Computed values

We ran transition-state theory on optB88-vdW//r2SCAN+rVV10 on the reaction Zr(NMe2)4 → C8H23N4Zr* + H* (by C-H scission; Zr(NMe2)4 = tetrakis(dimethylamido)zirconium) at a full inhibitor layer of butanethiol (bound by BuSH → C4H9* + S* + ½ H2; 2.7 per nm²) on bare W(110) slab (1.48 nm² surface unit cell, gas-phase pressure of 10 Pa) (remark: not checked against measurements; with estimated vibrations) and found that its activation energy for reaction out of the adsorbed state from the Arrhenius equation at 250 °C is 0.34 eV, its log10(k/s⁻¹) from the adsorbed state at 250 °C is 4.7, its log k_b (base 10, backward reaction, s⁻¹) at 250 °C is 8.0 and its log10 of the reactive sticking coefficient at 250 °C is -6.0.
When an O atom (bonded to 4 Zr at 2.18 to 2.27 Å; 2.0 Å into the amorphous ZrO2 from the interface) in a stack of a-ZrO2/a-SiO2 stack is calculated with r2SCAN ΔSCF on HSE06 geometries (remark: atoms' shifts narrowly missed their lab check; one small model of the interface), the O 1s BE shift (reference: mean peak position inside the amorphous ZrO2 film) is 0.47 eV.
When La-doped wurtzite Al0.75Sc0.25N with La on 4.17% of cation sites (fully relaxed, one Al34Sc12La2N48 SQS, uniform switching through the layered hexagonal (P6_3/mmc) structure) is calculated with r2SCAN+rVV10, the mean anion shift relative to the cation sublattice is 1.117 Å and the effective charge of an anion over its travel is -2.98 e.
We ran PBEsol on HSE06 geometries on the (Al_Si + Fe_i) complex in Si-I (charge +1, spin 2, about Cs symmetry, nucleus: Si with 4 Si at 2.36 to 2.41 Å and 1 Fe at 2.73 Å, 2.73 Å from the atom with the most spin) (remark: the isotropic part lacks core polarization) and found that its ²⁹Si isotropic hf coupling (A_xx + A_yy + A_zz)/3 is -4.15 MHz and its anisotropic ²⁹Si hyperfine constant b (A∥ = a + 2b) is -1.17 MHz.
We ran ωB97M-V//ωB97X-D3(BJ) on gaseous InH(iPr) (name: hydrido(isopropyl)indium) (remark: not checked against measurements) and found that its adiabatic IE is 6.05 eV.
When the Mo(110) surface carrying 3.6 adsorbed fluorine atoms per nm², with no termination before adsorption (0.84 nm^2 surface supercell) is calculated with r2SCAN+rVV10 (remark: from a provisional projection), the mean F-Mo ICOHP for added fluorine bonded to 3 Mo is -1.87 eV and the avg. F-Mo bond order from ICOBI, added F on 3 Mo is 0.20.
We ran LC-ωPBE-D3(BJ)/SMD//B3LYP-D4 on Si-Si bond cleavage in Si(SiH3)(OH)F-SiH3 (a cluster model of silicon) by HF2⁻ in aqueous solution (3 additional explicit water molecules, 1 M etchant, associative mechanism) (remark: this method missed its lab check; the change with temperature is unreliable) and found that its log10 of the per-bond transition state theory rate in s⁻¹ at 80 °C in 1 M etchant is 0.2.
When the gas-phase electron-impact dissociative ionization Zr(SiH3)Cl3 + e⁻ → SiH3⁺ + ZrCl3 + 2e⁻ is calculated with CCSD(T)//ωB97X-D3(BJ) (remark: not checked against measurements), the thermochemical threshold at 0 K is 10.46 eV.
When a freestanding 0.75-nm-diameter nanowire oriented along the [100] direction of Cu (space group Fm-3m) (14 atoms per unit cell, T = 300 K, transport along the wire axis, projected onto atomic spheres) is calculated with DFT-r2SCAN, the relative contribution of under-coordinated atoms to the ballistic conductance is 86.0 %.
We ran DD-r2SCAN on the Te_O defect in monoclinic Ga2O3 (3-fold Ga-coordinated O site, mean distance 1.91 Å, total magnetic moment 0 μB for q = +4 and 1 μB for q = +3) (remark: the same atoms are lower as another defect; a lower electronic state was found; one charge is never the lowest (negative U); one vibration describes it poorly; an unsure charge correction; other motions may carry the capture; the host also self-traps holes; from an extrapolated curve; such barriers missed their lab check, and real ones can be far lower) and found that its hole capture barrier from Marcus theory (initial charge state +3) is 0.02 eV.
When the reaction [C2H6N]* + Mo(PhEt)2 → [C2H6N]Mo(PhEt)* + PhEt (Mo(PhEt)2 = bis(ethylbenzene)molybdenum) at a full inhibitor layer of bis(dimethylamino)dimethylsilane (bound by SiMe2(NMe2)2 → SiC4H12N* + C2H6N*; 1.1 per nm²), less one molecule per cell, on bare (100) face of TiN (simulation cell cross-section 1.78 nm²) is calculated with optB88-vdW//r2SCAN+rVV10 (remark: not checked against measurements; a structure isn't fully relaxed), the E(adsorbed products) − E(separated reactants) is -1.63 eV.
We ran HSE06//r2SCAN+rVV10 on a single Ir adatom on clean Ge(100)-p(2×2) with buckled dimers (remark: the same calculation in r2SCAN+rVV10 missed its lab check on barriers; the adatom is metastable, as it's lower once it enters or rearranges the surface; it may sink or react before it hops) and found that its activation energy for adatom hopping along the easiest direction is 0.861 eV and its second-lowest directional hopping barrier for surface diffusion is 1.362 eV.
When the reaction InCH3(g) → InCH3* (adsorption of a growth species) on H-covered AlN(000-1) (H on three top atoms in four, 1.00 nm² cell) is calculated with rev-vdW-DF2//r2SCAN+rVV10 (remark: not checked against measurements), the adsorption energy (negative if bound) is -1.08 eV.
We ran scalar-relativistic r2SCAN on an isolated neutral Mg–Zn atom pair (lowest-energy state found, with respect to the isolated atoms) (remark: not checked against measurements) and found that its interatomic potential at 1.1 Å is 38.09 eV, its interatomic potential at 1.2 Å is 25.81 eV, its interatomic potential at 1.3 Å is 18.10 eV, its interatomic potential at 1.4 Å is 13.03 eV, its interatomic potential at 1.5 Å is 9.546 eV and its interatomic potential at 1.6 Å is 7.086 eV.
When the gas-phase ion-pair formation e⁻ + Co(EtCp)2 → Co(EtCp)⁺ + EtCp⁻ + e⁻ is calculated with B2GP-PLYP-D3(BJ)//ωB97X-D3(BJ) (remark: not checked against measurements), the thermochemical threshold at 0 K is 8.95 eV.
When a substrate-free Hf0.5Zr0.5O2 film 8 cation layers thick, cut parallel to the (001) plane of the monoclinic P21/c crystal (Hf/Zr/Hf/Zr plane sequence, bare faces) is calculated with one-shot HSE06 on r2SCAN+rVV10 orbitals and geometries (remark: this method missed its lab check; the k-mesh can miss a band edge), the IE from the bulk valence band edge (higher-E_vac face) is 8.48 eV and the IP (bulk VBM, lower-vacuum-level side) is 8.31 eV.